Simulation summary

When an O atom (bonded to 3 In and 1 Zn; 2.78 Å from the defect) at an O vacancy holding one H (charge -1; as H on metal; the missing O was bonded to 3 In and 1 Ga; nearest metals Ga at 1.5 Å, Zn at 1.9 Å, Ga at 2.2 Å, Zn at 3.2 Å and Ga at 3.3 Å) in amorphous-phase InGaZnO4 is calculated with r2SCAN (remark: such values missed their lab check; a learned potential made the glass; metals trap two of the electrons, and in HSE06 such forms are almost never as stable as charge +1), the ¹⁷O quadrupolar coupling constant C_Q is 1.47 MHz and the asymmetry parameter η of the electric field gradient tensor is 0.57.
When an O atom (bonded to 2 In and 1 Ga; 3.08 Å from the defect) at interstitial H (charge -1; as a hydroxyl; nearest metals Ga at 2.5 Å, Ga at 2.6 Å, In at 2.8 Å, Ga at 3.1 Å and Ga at 3.1 Å) in amorphous InGaZnO_x (In/Ga/Zn molar ratio 2/1/1) is calculated with r2SCAN (remark: such values missed their lab check; a learned potential made the glass; it may ionize in a larger cell; metals trap two of the electrons, and in HSE06 such forms are almost never as stable as charge +1; includes a lasting rearrangement of the glass), the ¹⁷O quadrupolar coupling constant C_Q is 4.14 MHz and the asymmetry parameter η of the electric field gradient tensor is 0.75.
We ran r2SCAN on an O atom (bonded to 3 In and 1 Zn at 1.92 to 2.19 Å) in amorphous InGaZnO_x (In/Ga/Zn molar ratio 10/1/1) (defect-free, quenched sample 4) (remark: such values missed their lab check; a learned potential made the glass; the sign means little, as η is near 1) and found that its ¹⁷O quadrupolar coupling constant C_Q is 2.54 MHz and its asymmetry parameter η of the electric field gradient tensor is 0.90.
We ran HSE06 on r²SCAN geometries on an O atom (bonded to 3 Ga; 3.55 Å from the defect) at interstitial H (charge -1; as a hydroxyl; nearest metals In at 2.6 Å, In at 2.7 Å, Ga at 2.8 Å, In at 2.8 Å and In at 3.0 Å) in In-Ga-O in the amorphous phase (In:Ga at. ratio 1:1) (remark: such values missed their lab check; a learned potential made the glass; the structure isn't a minimum in HSE06; metals trap two of the electrons, and in HSE06 such forms are almost never as stable as charge +1; includes a lasting rearrangement of the glass) and found that its ¹⁷O quadrupolar coupling constant C_Q is 6.51 MHz.